Simulation summary

## polar orthorhombic (Pca21) Hf0.5Zr0.5O2 with Si on 6.25% of the cation sites, clamped to the polar phase's (001) plane at +2% biaxial strain, in its own lowest orientation, one quasi-random Hf15Zr15Si2O64 cell
r²SCAN+rVV10 results
mean Bader charge on Si atoms: 3.31 e
mean Bader charge on Hf atoms: 2.73 e
mean Bader charge on Zr atoms: 2.69 e
mean Bader charge on O atoms: -1.37 e

## the gas-phase reaction ZnCl2 + H2S → ZnCl(SH) + HCl
PBE0-D3(BJ) results
absolute value of the TS imaginary frequency: 432 cm^-1
dTS(S-H), breaking bond: 1.749 Å
dTS(Zn-Cl), breaking bond: 2.438 Å
length of the incipient Cl-H bond at the first-order saddle point: 1.496 Å
length of the incipient Zn-S bond at the first-order saddle point: 2.272 Å